{"compound": "normal O site near the interface of an amorphous Al2O3 film on amorphous InGaZn4O7", "system": "1.4 Å into the amorphous InGaZn4O7 from interface 2, total charge +1, reaction: O-H → H on another O, sought towards the channel's middle", "method": "HISS + transition-state theory with a kT/h prefactor", "remark": "one path at one site in one model; not checked against measurements", "log10(k_rev/s⁻¹) with zero-point energy correction at 125 °C": 5.7, "log10(k_rev/s⁻¹) with zero-point energy correction at 400 °C": 8.9}
{"compound": "trivalent silicon center bonded to one Si and two O atoms near the interface in SiO2-covered Si0.75Ge0.25(110) strained to match Si", "system": "1.4 Å into the amorphous SiO2 from interface 1, total charge 0, reaction: Si• + H2O → Si-OH + H", "method": "HSE06 + transition-state theory with a kT/h prefactor", "remark": "one path at one site in one model; the released atom ends up bonded, not free; an end point may not be fully relaxed; more than one step, with one saddle converged; not checked against measurements", "log10(k_rev/s⁻¹) with zero-point energy correction at 125 °C": 0.2, "log10(k_rev/s⁻¹) with zero-point energy correction at 400 °C": 5.6}
{"compound": "O₂Si≡Si• centre near the SiO2/Si(001) interface, model 2", "system": "0.9 Å into the amorphous SiO2 from interface 1, total charge 0, reaction: Si-H + H2O → Si-OH + H2", "method": "r2SCAN+rVV10 + transition-state theory with a kT/h prefactor", "remark": "one path at one site in one model; the products have a lower arrangement; not checked against measurements", "log10(k_rev/s⁻¹) with zero-point energy correction at 125 °C": -4.5, "log10(k_rev/s⁻¹) with zero-point energy correction at 400 °C": 2.9}
{"compound": "interface-adjacent O vacancy in the SiO2/4H-SiC(11-20) heterostructure", "system": "0.0 Å into the amorphous SiO2 from interface 1, total charge 0, reaction: Si-Si + H2 → Si-H + H-Si", "method": "RPBE + transition-state theory with a kT/h prefactor", "remark": "one path at one site in one model; may include a change elsewhere in the stack; not checked against measurements", "log10(k_rev/s⁻¹) with zero-point energy correction at 125 °C": -6.6, "log10(k_rev/s⁻¹) with zero-point energy correction at 400 °C": 1.6}
{"compound": "near-interface oxygen vacancy in a-HfO2/a-In2O3", "system": "0.3 Å into the amorphous In2O3 from interface 2, total charge +1, reaction: H in the O vacancy → the vacancy + H on a nearby anion", "method": "HSE06 + transition-state theory with a kT/h prefactor", "remark": "one path at one site in one model; the products have a lower arrangement; not checked against measurements", "log10(k_rev/s⁻¹) with zero-point energy correction at 125 °C": 5.3, "log10(k_rev/s⁻¹) with zero-point energy correction at 400 °C": 8.7}
{"compound": "an N dangling bond (backed by two Si) near the interface of Si4O5N2 on Si(001)", "system": "4.6 Å into the amorphous Si4O5N2 from interface 2, total charge 0, reaction: N-H + H′2 → N-H′ + HH′", "method": "r2SCAN+rVV10 + transition-state theory with a kT/h prefactor", "remark": "one path at one site in one model; not checked against measurements", "log10(k_rev/s⁻¹) with zero-point energy correction at 125 °C": -24.9, "log10(k_rev/s⁻¹) with zero-point energy correction at 400 °C": -9.2}
{"compound": "an O vacancy near the interface of HfO2/SiO2 on Si(001)", "system": "2.6 Å into the amorphous SiO2 from interface 1, the upper (001) face of Si against SiO2, total charge 0, reaction: among the atoms of Si-Si + HF, a step that breaks F-H and forms Hf-O, O-Hf, Si-H and Si-F", "method": "r2SCAN+rVV10 + transition-state theory with a kT/h prefactor", "remark": "one path at one site in one model; a more direct path may be much lower; not checked against measurements", "log10(k_rev/s⁻¹) with zero-point energy correction at 125 °C": -41.2, "log10(k_rev/s⁻¹) with zero-point energy correction at 400 °C": -18.9}
{"compound": "unsaturated bond on a Ge atom bonded to three O atoms, close to the interface of GeO2 on Ge(001)", "system": "3.7 Å into the amorphous GeO2 from interface 2, total charge 0, reaction: Ge-H + H2O → Ge-OH + H2", "method": "HSE06 + transition-state theory with a kT/h prefactor", "remark": "one path at one site in one model; the products have a lower arrangement; not checked against measurements", "log10(k_rev/s⁻¹) with zero-point energy correction at 125 °C": -7.9, "log10(k_rev/s⁻¹) with zero-point energy correction at 400 °C": 0.8}